Compound & System & Method & Remark & C_Q (e²qQ/h) of ⁷¹Ga [MHz] \\
\hline
amorphous InGaZnO4 & Ga atom (bonded to 5 O; to 4 O without the defect; 2.48 Å from the defect) at interstitial H (charge -1; as a hydroxyl; nearest metals Ga at 2.5 Å, Zn at 2.7 Å, In at 3.0 Å, In at 3.2 Å and Zn at 3.6 Å) & LAK on r2SCAN geometries & such values missed their lab check; a learned potential made the glass; metals trap two of the electrons, and in HSE06 such forms are almost never as stable as charge +1; includes a lasting rearrangement of the glass & 21.3 \\